Calculated properties

Task: estimate the PET-OMAD-S (machine-learned potential) result for AgInSb (Ima2, No. 46).
Answer: ΔH$_{f}$ 0.0 eV/atom

Q: What does MS0 give for Cu$_{3}$NbTi$_{2}$ (P$\bar{6}$m2, No. 187) (remark: doubtful: it includes the strain energy of another functional's geometry)?
A: The ΔH$_{f}$ is 0.2 eV/atom.

Task: estimate the AM05 result for ordered LiCuSe$_{0.5}$Te$_{0.5}$ (P$\bar{6}$m2, No. 187) (remark: doubtful: it includes the strain energy of another functional's geometry).
Answer: ΔH$_{f}$ -0.5 eV/atom

Task: estimate the PBEsol result for Mg4IrNiIn2 (P-6m2).
Answer: ΔH$_{f}$ -0.2 eV/atom

Task: estimate the HSE06 result for ordered Ba$_{0.5}$Sr$_{0.5}$MnSnSb (Amm2, No. 38).
Answer: ΔH$_{f}$ -0.5 eV/atom

Q: What does r2SCAN+SOC give for Sn3Si4 (R-3m) (remark: doubtful: it includes the strain energy of another functional's geometry)?
A: The ΔH$_{f}$ is 0.2 eV/atom.

Q: What does r2SCAN give for calcium pyroantimonate (P$\bar{1}$, No. 2)?
A: The ΔH$_{f}$ is -2.2 eV/atom.

Q: What does MACE-MPA-0 (machine-learned potential) give for CuNbTiW (Pmmm, No. 47)?
A: The ΔH$_{f}$ is 0.0 eV/atom.

Task: estimate the AM05 result for Hg2Cd2Se3Te (Pm).
Answer: ΔH$_{f}$ -0.4 eV/atom

Q: What does r2SCAN give for Bi$_{2}$MgO$_{6}$Zr (R$\bar{3}$, No. 148)?
A: The ΔH$_{f}$ is -2.3 eV/atom.

Q: What does r2SCAN+D3(BJ) give for Au$_{2}$CS$_{3}$ (P2$_{1}$/m, No. 11)?
A: The ΔH$_{f}$ is 0.1 eV/atom.

Task: estimate the HSE06 result for ordered Ti$_{2.5}$Hf$_{0.5}$Sb (P$\bar{4}$m2, No. 115).
Answer: ΔH$_{f}$ -0.4 eV/atom